Simulation summary

Task: estimate the HSE06 on r2SCAN geometries result for an O atom (bonded to 3 In and 1 Zn; 3.17 Å from the defect) at an O vacancy (charge +2; the missing O was bonded to 2 In and 1 Zn; nearest metals In at 2.2 Å, In at 2.3 Å, Zn at 2.5 Å, Zn at 2.9 Å and Ga at 3.5 Å) in amorphous InGaZnO_x (In/Ga/Zn molar ratio 2/1/2) (remark: such values missed their lab check; a learned potential made the glass).
Answer: ¹⁷O quadrupole coupling C_Q (eQV_zz/h) 2.54 MHz

Q: What does r2SCAN+rVV10 give for a zero-bias MIM junction of FE Hf0.5Zr0.5O2(111) (Pca2_1) with Ru(0001) on both sides (6 cation planes thick, ordered alloy, hcp Ru strained to fit the film, abrupt single-domain model, polarization counted from cubic fluorite, with Sc in place of all the outermost cations and 1/2 O removed for each outermost cation at its top interface, polarized toward the top interface) (remark: not checked against measurements)?
A: The zero-field surface-normal polarization of the local structure at mid-thickness (cubic fluorite taken as P = 0) is 35.7 μC cm⁻², the displacement field D in the middle of the film is 36.7 μC cm⁻², the εzz at the film center (relative to bulk at the same in-plane lattice) is 0.1 % and the bulk-averaged out-of-plane polar cation–anion offset Δz_bulk is 0.17 Å.

Task: estimate the r2SCAN result for (21-31) twin in hcp Ru doped with Ni at the boundary (solute coverage of one atom per 0.93 nm²) (remark: only its sign was checked against measurements; the host has moments that may be an artifact).
Answer: Δ(2γ_int) per solute atom in the Rice-Wang model, solute at its most stable site on either fracture surface (negative = embrittling) -0.30 eV and change in work of separation per unit area (solute at its most stable site on either fracture surface) -0.05 J m-2

Q: What does LAK ΔSCF on r2SCAN geometries give for an O atom (neighbours Zn at 1.89 Å (which has 3 O), Zn at 1.91 Å (3 O), Zn at 1.95 Å (4 O), Zn at 2.13 Å (4 O); 2.73 Å from the defect) at an O vacancy (charge +2; the missing O was bonded to 1 Ga and 2 Zn; nearest metals Ga at 2.3 Å, Zn at 2.4 Å, Zn at 2.9 Å, Ga at 2.9 Å and Ga at 3.1 Å) in amorphous Ga-Zn oxide (Ga:Zn = 1:1) (remark: not checked against measurements; a learned potential made the glass; without the cell's charged background, about 0.2 eV higher per unit of positive charge)?
A: The O 1s core-level shift (CLS) from the mean O binding energy in the pristine film is 0.08 eV.

Task: estimate the ωB97X-D3(BJ) result for the gas-phase formation of AlH(CH3)2 and SiCl(CH3)3 from Al(CH3)2Cl and SiH(CH3)3 via ligand exchange.
Answer: first reactant's reacting Al–Cl bond length 2.11 Å, Mayer's bond order for the reacting aluminum-chlorine bond in the first-listed reactant 1.14, atomic charge of Al in the first reactant from Hirshfeld population analysis 0.58 e, reacting Si-H bond distance in reactant 2 1.49 Å, Mayer bond order (MBO) of the reactive Si–H bond in the second reactant 0.94 and Hirshfeld charge on Si in the second reactant 0.36 e

Q: What does PBEsol (partly with r2SCAN force constants) + T-matrix and Boltzmann transport give for a Rh atom occupying a Si lattice site (RhSi) in beta-silicon nitride (charge state +1, free-carrier scattering neglected, directionally averaged) (remark: the same calculation in r2SCAN missed its lab check on dopants that give free carriers; the defect's scattering is probably a little low; may not be converged in the phonon mesh; rough, as it's largely extrapolated to long waves; this method makes the pure crystal's conductivity far too high)?
A: The phononic thermal conductivity at room temperature with 1 × 10²¹ defects per cubic centimetre is 17.2 W/(m·K).

Task: estimate the r2SCAN+rVV10 result for the reaction In-O + CH3OH → In-OCH3 + H-O of one molecule with one In-O bond in In2O3 in non-crystalline form (one representative 2.16 Å bond, the attacked indium having 6 O neighbours and the leaving O having 4 In neighbours at 100°, 110° and 127° from the bond, in the reacted configuration) (remark: a learned potential made the glass; other bonds change too; the molecule falls apart with no barrier).
Answer: distance between the attacked In and the leaving O 3.20 Å, In···O separation of the attacked centre and the guest molecule's O 2.24 Å, interatomic distance between the reacting molecule's O and the migrating H 3.11 Å and separation between the departing oxygen and the hydrogen being transferred 1.01 Å

Task: estimate the G0W0@ωB97X-D3(BJ)//ωB97X-D3(BJ) result for gaseous SnEtCl (name: chloro(ethyl)tin) (remark: not checked against measurements).
Answer: binding energy of the occupied level numbered 8 from the HOMO, degenerate sets counted once 15.6 eV, binding energy of the occupied level numbered 9 from the HOMO, degenerate sets counted once 20.3 eV, binding energy of the occupied level numbered 10 from the HOMO, degenerate sets counted once 24.0 eV and binding energy of the occupied level numbered 11 from the HOMO, degenerate sets counted once 24.1 eV